Computed values

B on C's site next to Sn on C's site in C (space group Fd-3m) (charge 0, spin 1/2, about C3v symmetry, nucleus: C with 3 C at 1.50 to 1.51 Å and 1 Sn at 1.89 Å, 3.16 Å from the atom with the most spin, mean of 3 alike) was studied in HSE06 hybrid DFT, where its smallest-magnitude principal value of the ¹³C hyperfine tensor equals 1.21 MHz, its principal ¹³C hyperfine coupling constant of intermediate magnitude equals 1.25 MHz, its ¹³C hyperfine tensor eigenvalue with the largest absolute value equals 13.0 MHz and its core spin-polarisation contribution to the ¹³C Fermi contact term equals -3.92 MHz. Within HSE06 hybrid DFT, the Mg–P complex (MgSi–PC) in 4H-CSi (4H polytype, charge +1, spin 1, on the quasi-cubic site of C and the quasi-cubic site of Si, about Cs symmetry, nucleus: C with 4 Si at 1.87 to 1.90 Å, 2.85 Å from the atom with the most spin, mean of 2 alike) is found to have a smallest-magnitude principal value of the ¹³C hyperfine tensor of 2.77 MHz, a principal ¹³C hyperfine coupling constant of intermediate magnitude of 3.04 MHz, a ¹³C hyperfine tensor eigenvalue with the largest absolute value of 11.2 MHz and a core spin-polarisation contribution to the ¹³C Fermi contact term of -3.00 MHz.